Simulation summary

Y3Al4Sn2 (C2/m) / r²SCAN / Drude plasma frequency: 3.58 eV / Fermi velocity vF (rms): 5.74 ×10⁵ m/s / figure of merit ρ0λ: 24.0 ×10⁻¹⁶ Ω m² / lowest plasma frequency ωp: 3.01 eV / maximum plasma frequency: 4.02 eV / best-axis ρλ: 20.3 ×10⁻¹⁶ Ω m²
NiDySb2 (P4/nmm) / r²SCAN / Drude plasma frequency: 4.12 eV / Fermi velocity vF (rms): 5.16 ×10⁵ m/s / figure of merit ρ0λ: 16.8 ×10⁻¹⁶ Ω m² / lowest plasma frequency ωp: 2.60 eV / maximum plasma frequency: 4.70 eV / best-axis ρλ: 13.2 ×10⁻¹⁶ Ω m²
Ca3Bi2F (Pnma) / r2SCAN+rVV10 / Drude plasma frequency: 3.37 eV / Fermi velocity vF (rms): 9.07 ×10⁵ m/s / figure of merit ρ0λ: 40.1 ×10⁻¹⁶ Ω m² / lowest plasma frequency ωp: 0.15 eV / maximum plasma frequency: 5.82 eV / best-axis ρλ: 13.4 ×10⁻¹⁶ Ω m²
Cr4GaZnSe8 (F-43m) / r²SCAN / Drude plasma frequency: 1.74 eV / Fermi velocity vF (rms): 2.46 ×10⁵ m/s / figure of merit ρ0λ: 46.5 ×10⁻¹⁶ Ω m² / transport spin polarization Pt: 21 %
AuPd7Se2 (I4/mmm) / r²SCAN / Drude plasma frequency: 4.11 eV / Fermi velocity vF (rms): 3.75 ×10⁵ m/s / figure of merit ρ0λ: 13.1 ×10⁻¹⁶ Ω m² / lowest plasma frequency ωp: 3.69 eV / maximum plasma frequency: 4.84 eV / best-axis ρλ: 11.5 ×10⁻¹⁶ Ω m²
Cu6Zn2Ga (C2/m) / r²SCAN / Drude plasma frequency: 8.40 eV / Fermi velocity vF (rms): 11.1 ×10⁵ m/s / figure of merit ρ0λ: 7.91 ×10⁻¹⁶ Ω m² / lowest plasma frequency ωp: 8.00 eV / maximum plasma frequency: 8.92 eV / best-axis ρλ: 7.16 ×10⁻¹⁶ Ω m²
Ta4GeSi (P4/mcc) / r²SCAN / Drude plasma frequency: 3.25 eV / Fermi velocity vF (rms): 3.44 ×10⁵ m/s / figure of merit ρ0λ: 17.5 ×10⁻¹⁶ Ω m² / lowest plasma frequency ωp: 3.01 eV / maximum plasma frequency: 3.68 eV / best-axis ρλ: 14.7 ×10⁻¹⁶ Ω m²
PuTcB2 (Pnma) / r²SCAN / Drude plasma frequency: 1.62 eV / Fermi velocity vF (rms): 1.81 ×10⁵ m/s / figure of merit ρ0λ: 36.3 ×10⁻¹⁶ Ω m² / lowest plasma frequency ωp: 1.10 eV / maximum plasma frequency: 1.83 eV / best-axis ρλ: 29.3 ×10⁻¹⁶ Ω m²
Pd3Fe (I4/mmm) / r²SCAN / Drude plasma frequency: 4.96 eV / Fermi velocity vF (rms): 5.51 ×10⁵ m/s / figure of merit ρ0λ: 13.0 ×10⁻¹⁶ Ω m² / lowest plasma frequency ωp: 4.91 eV / maximum plasma frequency: 4.98 eV / best-axis ρλ: 13.0 ×10⁻¹⁶ Ω m²
Ga3AuSc4 (P4/mmm) / r²SCAN / Drude plasma frequency: 3.18 eV / Fermi velocity vF (rms): 3.77 ×10⁵ m/s / figure of merit ρ0λ: 19.9 ×10⁻¹⁶ Ω m² / lowest plasma frequency ωp: 2.04 eV / maximum plasma frequency: 3.62 eV / best-axis ρλ: 15.8 ×10⁻¹⁶ Ω m²
PuMn2CaO6 (Cm) / r2SCAN+U / Drude plasma frequency: 2.17 eV / Fermi velocity vF (rms): 2.03 ×10⁵ m/s / figure of merit ρ0λ: 28.3 ×10⁻¹⁶ Ω m² / lowest plasma frequency ωp: 1.91 eV / maximum plasma frequency: 2.33 eV / best-axis ρλ: 25.3 ×10⁻¹⁶ Ω m²
Os2SrP2 (I4/mmm) / r²SCAN / Drude plasma frequency: 3.68 eV / Fermi velocity vF (rms): 5.26 ×10⁵ m/s / figure of merit ρ0λ: 20.1 ×10⁻¹⁶ Ω m² / lowest plasma frequency ωp: 3.13 eV / maximum plasma frequency: 3.92 eV / best-axis ρλ: 18.2 ×10⁻¹⁶ Ω m²
WNbTa2 (Fm-3m) / r²SCAN / Drude plasma frequency: 8.38 eV / Fermi velocity vF (rms): 6.82 ×10⁵ m/s / figure of merit ρ0λ: 5.02 ×10⁻¹⁶ Ω m²
Ni3Y2 (Immm) / r²SCAN / Drude plasma frequency: 3.14 eV / Fermi velocity vF (rms): 2.56 ×10⁵ m/s / figure of merit ρ0λ: 14.3 ×10⁻¹⁶ Ω m² / lowest plasma frequency ωp: 2.78 eV / maximum plasma frequency: 3.57 eV / best-axis ρλ: 11.5 ×10⁻¹⁶ Ω m²
Ru3La4C5 (C2/m) / r²SCAN / Drude plasma frequency: 1.71 eV / Fermi velocity vF (rms): 2.31 ×10⁵ m/s / figure of merit ρ0λ: 42.9 ×10⁻¹⁶ Ω m² / lowest plasma frequency ωp: 0.96 eV / maximum plasma frequency: 2.15 eV / best-axis ρλ: 29.0 ×10⁻¹⁶ Ω m²
IrSrO3 (R-3c) / r²SCAN / Drude plasma frequency: 2.23 eV / Fermi velocity vF (rms): 2.48 ×10⁵ m/s / figure of merit ρ0λ: 26.4 ×10⁻¹⁶ Ω m² / lowest plasma frequency ωp: 2.10 eV / maximum plasma frequency: 2.29 eV / best-axis ρλ: 25.2 ×10⁻¹⁶ Ω m²
RhNi4Y (Cmmm) / r²SCAN / Drude plasma frequency: 4.01 eV / Fermi velocity vF (rms): 3.16 ×10⁵ m/s / figure of merit ρ0λ: 11.1 ×10⁻¹⁶ Ω m² / lowest plasma frequency ωp: 3.73 eV / maximum plasma frequency: 4.30 eV / best-axis ρλ: 9.51 ×10⁻¹⁶ Ω m²
GaFe4Ge3 (R3) / r²SCAN / Drude plasma frequency: 2.64 eV / Fermi velocity vF (rms): 2.82 ×10⁵ m/s / figure of merit ρ0λ: 23.8 ×10⁻¹⁶ Ω m² / lowest plasma frequency ωp: 2.32 eV / maximum plasma frequency: 2.79 eV / best-axis ρλ: 21.7 ×10⁻¹⁶ Ω m²
ZnRh4Ti5 (P4/mmm) / r²SCAN / Drude plasma frequency: 4.55 eV / Fermi velocity vF (rms): 3.26 ×10⁵ m/s / figure of merit ρ0λ: 8.18 ×10⁻¹⁶ Ω m² / lowest plasma frequency ωp: 2.68 eV / maximum plasma frequency: 5.24 eV / best-axis ρλ: 6.26 ×10⁻¹⁶ Ω m²
AcRuOsSi2 (I-4m2) / r²SCAN / Drude plasma frequency: 3.93 eV / Fermi velocity vF (rms): 5.97 ×10⁵ m/s / figure of merit ρ0λ: 19.5 ×10⁻¹⁶ Ω m² / lowest plasma frequency ωp: 3.16 eV / maximum plasma frequency: 5.14 eV / best-axis ρλ: 11.6 ×10⁻¹⁶ Ω m²
Ga3Pd4Sr2Sb (P-4m2) / r²SCAN / Drude plasma frequency: 4.28 eV / Fermi velocity vF (rms): 6.20 ×10⁵ m/s / figure of merit ρ0λ: 17.6 ×10⁻¹⁶ Ω m² / lowest plasma frequency ωp: 2.68 eV / maximum plasma frequency: 4.89 eV / best-axis ρλ: 13.5 ×10⁻¹⁶ Ω m²
GaPt6Pd5 (Immm) / r²SCAN / Drude plasma frequency: 4.52 eV / Fermi velocity vF (rms): 3.03 ×10⁵ m/s / figure of merit ρ0λ: 8.84 ×10⁻¹⁶ Ω m² / lowest plasma frequency ωp: 4.18 eV / maximum plasma frequency: 4.86 eV / best-axis ρλ: 7.84 ×10⁻¹⁶ Ω m²
Ga2Sr3Ba2 (C2/m) / r²SCAN / Drude plasma frequency: 2.29 eV / Fermi velocity vF (rms): 3.64 ×10⁵ m/s / figure of merit ρ0λ: 38.8 ×10⁻¹⁶ Ω m² / lowest plasma frequency ωp: 0.95 eV / maximum plasma frequency: 3.29 eV / best-axis ρλ: 20.6 ×10⁻¹⁶ Ω m²
ordered W0.8Mo0.2Cr (P4/mmm) / r²SCAN / Drude plasma frequency: 5.01 eV / Fermi velocity vF (rms): 5.35 ×10⁵ m/s / figure of merit ρ0λ: 11.1 ×10⁻¹⁶ Ω m² / lowest plasma frequency ωp: 4.62 eV / maximum plasma frequency: 5.19 eV / best-axis ρλ: 10.6 ×10⁻¹⁶ Ω m²
Al8Mn4Hf (I4/mmm) / r²SCAN / Drude plasma frequency: 3.42 eV / Fermi velocity vF (rms): 3.80 ×10⁵ m/s / figure of merit ρ0λ: 18.8 ×10⁻¹⁶ Ω m² / lowest plasma frequency ωp: 3.03 eV / maximum plasma frequency: 3.60 eV / best-axis ρλ: 17.5 ×10⁻¹⁶ Ω m²
In5Ru2Hf4 (P2/m) / r²SCAN / Drude plasma frequency: 3.29 eV / Fermi velocity vF (rms): 4.03 ×10⁵ m/s / figure of merit ρ0λ: 20.2 ×10⁻¹⁶ Ω m² / lowest plasma frequency ωp: 2.62 eV / maximum plasma frequency: 3.87 eV / best-axis ρλ: 15.7 ×10⁻¹⁶ Ω m²
FeNi2Se4 (C2/m) / r²SCAN / Drude plasma frequency: 3.02 eV / Fermi velocity vF (rms): 3.75 ×10⁵ m/s / figure of merit ρ0λ: 22.5 ×10⁻¹⁶ Ω m² / lowest plasma frequency ωp: 2.36 eV / maximum plasma frequency: 3.60 eV / best-axis ρλ: 17.1 ×10⁻¹⁶ Ω m²
IrMgLa3 (P-1) / r²SCAN / Drude plasma frequency: 2.40 eV / Fermi velocity vF (rms): 2.85 ×10⁵ m/s / figure of merit ρ0λ: 26.2 ×10⁻¹⁶ Ω m² / lowest plasma frequency ωp: 2.05 eV / maximum plasma frequency: 2.67 eV / best-axis ρλ: 21.9 ×10⁻¹⁶ Ω m²
PtRhLa (Imma) / r²SCAN / Drude plasma frequency: 3.78 eV / Fermi velocity vF (rms): 3.98 ×10⁵ m/s / figure of merit ρ0λ: 14.3 ×10⁻¹⁶ Ω m² / lowest plasma frequency ωp: 3.69 eV / maximum plasma frequency: 3.86 eV / best-axis ρλ: 13.8 ×10⁻¹⁶ Ω m²
Fe4WZr (F-43m) / r²SCAN / Drude plasma frequency: 3.62 eV / Fermi velocity vF (rms): 2.73 ×10⁵ m/s / figure of merit ρ0λ: 11.0 ×10⁻¹⁶ Ω m² / transport spin polarization Pt: 5 %
rock-salt YTe / r2SCAN+rVV10 / Drude plasma frequency: 5.93 eV / Fermi velocity vF (rms): 8.28 ×10⁵ m/s / figure of merit ρ0λ: 12.0 ×10⁻¹⁶ Ω m²
Sn8GaLa2 (P4/mmm) / r²SCAN / Drude plasma frequency: 4.67 eV / Fermi velocity vF (rms): 6.63 ×10⁵ m/s / figure of merit ρ0λ: 16.9 ×10⁻¹⁶ Ω m² / lowest plasma frequency ωp: 3.73 eV / maximum plasma frequency: 5.07 eV / best-axis ρλ: 14.9 ×10⁻¹⁶ Ω m²